When a Si dangling bond with C, C, N back bonds plus an extra S, near the interface of nitrided SiO2 and 4H-SiC(11-20) (interface 2, depth 0.7 Å on the 4H-SiC side) is calculated with r2SCAN meta-GGA (remark: one site in one model; the site was built around H, so may be tight; a lower structure may be missing; not checked against measurements), the passivation reaction energy (negative if exothermic) exchanging atoms with orthorhombic S8 (Fermi level at mid-gap of 4H-SiC) is -0.36 eV and the passivation reaction energy (negative if exothermic) from H2S, releasing H2 (Fermi level at mid-gap of 4H-SiC) is -0.08 eV.